Computed values

formula	symmetry	system	functional	result
monoclinic Cu3PSe2S2	C2, no. 5	H in an interstitial position (H(i))	the study of a defect (r²SCAN, against HSE06's band edges)	defect's formation energy in mid-gap, under the growth that favours it 1.74 eV
cubic ordered ZnTe0.75Se0.25	P-43m, no. 215	Li-for-Zn substitution (Li(Zn))	the study of a defect (r²SCAN+rVV10, against HSE06's band edges)	defect's formation energy in mid-gap, under the growth that favours it 0.01 eV
monoclinic BeAl2SiN4	Pc, no. 7	Cl in an interstitial position (Cl(i))	the study of a defect (r²SCAN, against HSE06's band edges)	defect's formation energy in mid-gap, under the growth that favours it 9.02 eV; mid-gap cost of interstitial Cl from its element 7.39 eV
orthorhombic ordered Cd0.5Zn0.5Te	Pna2_1, no. 33	H in an interstitial position (H(i))	the study of a defect (r²SCAN, against HSE06's band edges)	defect's formation energy in mid-gap, under the growth that favours it 2.04 eV
wurtzite AlP	P63mc	interstitial H	the study of a defect (r²SCAN+rVV10, against HSE06's band edges)	defect's formation energy in mid-gap, under the growth that favours it 2.15 eV
tetragonal Cu3In2AlTe6	I-42d, no. 122	H in an interstitial position (H(i))	the study of a defect (r²SCAN+rVV10, against HSE06's band edges)	defect's formation energy in mid-gap, under the growth that favours it 1.69 eV
CuPN2	I-42d	interstitial H	the study of a defect (r²SCAN+rVV10, against HSE06's band edges)	defect's formation energy in mid-gap, under the growth that favours it 2.38 eV; formation energy of interstitial H⁺ at the valence-band top 0.68 eV
tetragonal ZnBeTe2	P-4m2, no. 115	H in an interstitial position (H(i))	the study of a defect (r²SCAN, against HSE06's band edges)	defect's formation energy in mid-gap, under the growth that favours it 1.82 eV
tetragonal Na2LiBa4AgTe4F4	P-4m2, no. 115	K-for-Ba substitution (K(Ba))	the study of a defect (r²SCAN+rVV10, against HSE06's band edges)	defect's formation energy in mid-gap, under the growth that favours it -0.44 eV
rhombohedral InAlO3	R3c, no. 161	H in an interstitial position (H(i))	the study of a defect (r²SCAN, against HSE06's band edges)	defect's formation energy in mid-gap, under the growth that favours it 0.59 eV
Hf2GeSiO8	I-4	interstitial Cu	the study of a defect (r²SCAN, against HSE06's band edges)	defect's formation energy in mid-gap, under the growth that favours it 4.25 eV; mid-gap cost of interstitial Cu from its element 4.25 eV
monoclinic SiSe2	P2_1/c, no. 14	Al-for-Si substitution (Al(Si))	the study of a defect (r²SCAN+rVV10, against HSE06's band edges, with one trapped carrier's self-interaction removed)	defect's formation energy in mid-gap, under the growth that favours it -0.03 eV